Simulation summary

Crystal & Symmetry & System & Method & Density of states within about 0.4 eV of the Fermi level [states/eV per atom] & Spin polarisation near the Fermi level [%] & Largest spin moment on one atom [μB] & Energy relative to the unstrained cell [meV/atom] & Uniaxial stress, positive in tension [GPa] \\
\hline
Co$_{4}$AlSiO$_{8}$ & F$\bar{4}$3m & -2.4% axial strain in the [111] direction & GGA-PBE & 0.590 & -87.06 & 2.613 & 3.382 & -4.743 \\